formula; symmetry; case; theory; remark; result
GaN(10-10), with one F on each top Ga and one H on each top N; -; etch step *GaF + *NH + HF(g) + HF(g) → *GaF-F + *NH-H + HF(g) (HF splitting its H-F bond over GaF and NH, with a second HF as the proton's relay), 0.99 nm² cell; r2SCAN+rVV10; the saddle covers only a later part of the step; "Ga-F distance at the transition state (a bond that the reaction forms) 1.94 Å; F-H distance at the transition state (a bond that the reaction forms) 1.15 Å; N-H distance at the transition state (a bond that the reaction forms) 1.24 Å; F-H bond length at the saddle point, shorter of two broken bonds 1.14 Å; F-H distance at the TS (longer of the two bonds cleaved) 1.22 Å; TS imaginary frequency (lower bound) 790 1/cm"
CoSi2; Fm-3m; decohesion at a (111) layer of zirconium atoms substituting for cobalt, fluorite (C1) structure, 2.05 Zr atoms/nm², i.e. 1 per 4 primitive cells of the cleavage plane, no net charge in the cell, fracture between atomic planes separated by 1.53 Å, both surfaces terminated by Si; DFT (r2SCAN); -; unrelaxed cleavage energy at full separation 3.168 J/m²
In-Ga-Zn oxide (amorphous, 1:1:2 metal atomic ratio); -; Ga atom (bonded to 4 O at 1.82 to 1.87 Å), pristine structure from quench run 8; HSE06 on r2SCAN geometries; "such values missed their lab check; a learned potential made the glass"; ⁷¹Ga quadrupole coupling C_Q (eQV_zz/h) -14.5 MHz
monoclinic HfO2; P21/c; interstitial Ag atom, charge +2, spin 1/2, about Ci symmetry, nucleus: Hf with 7 O at 2.02 to 2.31 Å, 3.31 Å from the atom with the most spin, mean of 2 alike; DD-PBE0 on HSE06 geometries; -; ∫(ρ↑ − ρ↓) dV over the atom's Voronoi cell -0.001 electrons
gas-phase protolysis Mo((CH3)3CN)2Cl2 + CH3OH → Mo((CH3)3CN)2(CH3O)Cl + HCl; -; -; r2SCAN-D4//ωB97X-D3(BJ); the same calculation in ωB97M-V missed its lab check on transition metals' reaction enthalpies; heat of reaction ΔH at 298 K 29.7 kJ/mol
perovskite SrTiO3:Ca,Hf (2 Ca_Sr + 2 Hf_Ti per 8 f.u.); -; one quasirandom arrangement, vanishing stress tensor, sp. gr. P1; r2SCAN+rVV10; not checked against measurements; theoretical band gap 2.82 eV
amorphous In-Ga-Zn oxide (In:Ga:Zn = 1:3:6); -; "H atom (neighbours Zn at 1.66 Å (which has 3 O), Zn at 1.76 Å (3 O); nearest O at 2.67 and 2.84 Å) at an O vacancy holding one H (charge 0; as H on metal; the missing O was bonded to 1 Ga and 3 Zn; nearest metals Zn at 1.8 Å, Zn at 2.0 Å, Ga at 2.2 Å, Zn at 2.5 Å and Zn at 3.2 Å)"; LAK on r2SCAN geometries; "not checked against measurements; a learned potential made the glass; this form is never the stable one in HSE06"; "A_iso(¹H) 63.2 MHz; ¹H hyperfine coupling tensor principal component (smallest in magnitude) 59.5 MHz; ¹H hyperfine coupling tensor principal component (intermediate in magnitude) 60.0 MHz; ¹H A-tensor principal value (largest by absolute value) 70.0 MHz"
beta-Ga2O3; C2/m; Zn–Cl defect pair (Zn_Ga–Cl_O), charge +1, spin 1/2, on the Ga site with 4 O at a mean 1.84 Å and the O site with 3 Ga at a mean 1.91 Å, about C1 symmetry, nucleus: Zn with 3 O at 1.84 to 1.93 Å and 1 Cl at 2.31 Å, part of the defect, 1.93 Å from the atom with the most spin; PBEsol on HSE06 geometries; -; "quadrupole coupling constant of ⁶⁷Zn 39.2 MHz; ∫(ρ↑ − ρ↓) dV over the atom's Voronoi cell 0.007 electrons"
the reaction MoO2(acac)2* → MoO2(CH3C(O)CC(CH3)O)(acac)* + H* on Mo(110) precovered with 1.1 acac per nm²; -; 1.75 nm² cell, acac: acetylacetonate; RPBE//rev-vdW-DF2; "the barrier may be far too high, as the path may not begin at the reactant's lowest pose; the search may have missed a lower arrangement of the layer"; E_TS − E(gas-phase reactant) -1.65 eV
reaction cyclo[C(CH3)(CHC(CH3)(O))OSi]* → SiC(CH3)(CHC(CH3)(O))(O)* on Rh(100); -; -; harmonic transition-state theory on optB88-vdW//rev-vdW-DF2; "the same calculation in rev-vdW-DF2 missed its lab check on barriers; further bonds break past the saddle"; "log10(k_1/s⁻¹), forward step, T = 200 °C -10.3; log10(k_1/s⁻¹), forward step, T = 300 °C -6.3; log10(k_1/s⁻¹), forward step, T = 400 °C -3.5; base-10 logarithm of the reverse reaction rate constant in s⁻¹ at 300 °C 8.9"
4H-SiC; -; vacancy–Ti defect pair (Va_Si–Ti_Si), hexagonal and quasi-cubic Si sites, net spin 2 μB at charge 0 and 3 μB at charge -1, metastable configuration at charge 0; HSE06 + one-dimensional multiphonon theory; "the same atoms are lower as another defect; may be a broken-symmetry spin state; the spin is unsure; the pair isn't bound at some charges; other routes probably dominate; such values missed their lab check badly, and real capture can be far faster"; "hole-capture cross section of the -1 charge state at 300 K, direct multiphonon process 2.3e-18 cm²; hole-capture cross section of the -1 charge state at 150 K, direct multiphonon process 3.2e-18 cm²; hole-capture cross section of the -1 charge state at 450 K, direct multiphonon process 2.8e-18 cm²; direct multiphonon hole capture coefficient at 300 K for the defect in charge state -1 2.1e-11 cm³/s; local Arrhenius activation energy of the cross-section for capturing a hole at charge -1, near 300 K 0.00 eV"
an extra Mn atom in hydrogenated amorphous silicon nitride (SiN:H) with 20% H; -; mean over cells' lowest sites; DFT (r2SCAN); "not checked against measurements; the glass is a bond-switching model; the guest binds to a flaw of the glass in some cells"; transition level ε(2+/0) measured from the VBM 1.49 eV